Calculated properties

compound  case  theory  remark  result
otherwise Cl-covered Si(001)-2×1  reaction AsH3(g) → AsH2* + H* (dissociative adsorption) at the two atoms of one dimer (bare Si and bare Si), 2.36 nm² cell  transition-state theory on r²SCAN+rVV10  this method missed its lab check on barriers  log₁₀ of the first-order rate constant for reaction from the adsorbed state, in s⁻¹, at 400 °C 9.2; log₁₀ of the first-order rate constant for reaction from the adsorbed state, in s⁻¹, at 600 °C 10.0; log₁₀ of the first-order rate constant for reaction from the adsorbed state, in s⁻¹, at 800 °C 10.5; log₁₀ of the first-order rate constant for reaction from the adsorbed state, in s⁻¹, at 1000 °C 10.9
hydrogen-covered Si$_{0.5}$Ge$_{0.5}$ (001) surface with 2×1 periodicity, apart from the reaction site  reaction Ge2H6(g) → GeH3* + GeH3* (dissociative adsorption) at the two atoms of one dimer (bare Si and bare Si), 2.46 nm² cell  transition-state theory on rev-vdW-DF2//r²SCAN+rVV10  r2SCAN+rVV10 missed its lab check on barriers; a lower path may exist; one random arrangement of the alloy  log₁₀ of the first-order rate constant for reaction from the adsorbed state, in s⁻¹, at 800 °C 9.4; log₁₀ of the first-order rate constant for reaction from the adsorbed state, in s⁻¹, at 1000 °C 9.8
hydroxylated α-quartz SiO$_{2}$(0001) surface with a geminal silanol density of 9.7 OH/nm²  etch step (*O)2Si(OH)2 + HF(g) + HF(g) → (*O)2SiF(OH) + HF(g) + H2O(g) (HF replacing OH, with a second HF as the proton's relay), 1.44 nm² cell  transition-state theory on ωB97M-V//r²SCAN+rVV10  r2SCAN+rVV10 missed its lab check on barriers; the products lie above the transition state  log10 of the first-order rate constant in s⁻¹ for reaction of the adsorbed reactant at 25 °C -0.3; log10 of the first-order rate constant in s⁻¹ for reaction of the adsorbed reactant at 250 °C 4.8; log10 of the first-order rate constant in s⁻¹ for reaction of the adsorbed reactant at 600 °C 7.4